DFT results

| Compound | Symmetry | Method | Result |
|---|---|---|---|
| Mg3Zr | P4/mmm | r2SCAN | Zr 4d orbital occupancy per atom 3.5; DOS-weighted average of E − E_F over occupied Zr 4d states -1.19 eV |
| Sr6YCr(BO3)6 | R-3 | HSE06 | size of the largest magnetic moment inside any chromium atomic sphere 2.47 μ_B |
| V3Ir4Zn | P4/mmm | r2SCAN | N(E_F) with SOC 0.64 per eV per atom; atomization energy per atom with SOC 5.63 eV/atom |
| ZrTiCo | P4/nmm | r2SCAN | atomic volume 16.8 A^3/atom |
| Ba3CdU2S9 | P-3m1 | r2SCAN+rVV10 | conduction-band effective mass parallel to the ab plane 2.4 m_e; m_e*[001] 13 m_e |
| Fr5Rb3F8 | R-3m | r2SCAN | calculated minimum direct band gap 5.32 eV; calculated band gap including spin-orbit coupling 5.06 eV; calculated min. direct gap (incl. SOC) 5.06 eV |
| Ta2NbIr | Ama2 | r2SCAN | interband imaginary permittivity ε″ at 0.5 eV 84; interband imaginary permittivity ε″ at 0.75 eV 65; interband imaginary permittivity ε″ at 1 eV 58; interband imaginary permittivity ε″ at 1.25 eV 39; interband imaginary permittivity ε″ at 1.5 eV 41; interband imaginary permittivity ε″ at 2 eV 38 |
| Ti10O13 | C2/m | r2SCAN+U | ΔH_f -2.92 eV/atom |